We ran LAK on r2SCAN geometries on a Ga atom (bonded to 4 O; 2.79 Å from the defect) at an O vacancy holding two H (charge 0; as two H on metals; the missing O was bonded to 3 In and 1 Zn; nearest metals Zn at 1.9 Å, In at 2.2 Å, In at 2.2 Å, In at 2.3 Å and Ga at 3.1 Å) in a-InGaZnO4 (cooling rate 3 K/ps) (remark: such values missed their lab check; a learned potential made the glass) and found that its ⁷¹Ga C_Q is 14.9 MHz.